First-principles data

Crystal & Case & Functional & Remark & Result \\
\hline
amorphous InGaZnO4 of low density (5.53 g/cm³) & In atom (neighbours O at 2.05, 2.08 and 2.11 Å; H at 2.17 Å; nearest metal Zn at 2.68 Å; 1.96 Å from the defect) with the most spin in its sphere at an O vacancy holding one H (charge 0; as H on metal; the missing O was bonded to 2 In, 1 Ga and 1 Zn; nearest metals Ga at 1.8 Å, In at 2.0 Å, In at 2.5 Å, Zn at 2.6 Å and In at 3.2 Å) & LAK on r2SCAN geometries & a learned potential made the glass; this form is never the stable one in HSE06 & l = 0 component of the spin population in the atom's PAW augmentation sphere 0.140 electrons; p-electron spin moment of the atom within its PAW sphere 0.104 electrons; d spin density integrated over the atom's PAW sphere 0.001 electrons \\
amorphous gallium zinc oxide with an atomic Ga:Zn ratio of 2:1 & H atom (neighbours Zn at 1.71 Å (which has 3 O), Ga at 1.84 Å (3 O); nearest O at 2.47 and 2.51 Å) at an O vacancy with one H 3.0 Å away (charge 0; as H on metal; the missing O was bonded to 2 Ga and 2 Zn; the metals nearest to the vacant site are Ga at 1.9 Å, Zn at 2.1 Å, Ga at 2.1 Å, Zn at 3.2 Å and Ga at 3.2 Å) & LAK on r2SCAN geometries & a learned potential made the glass; this form is never the stable one in HSE06 & l = 0 component of the spin population in the atom's PAW augmentation sphere 0.021 electrons \\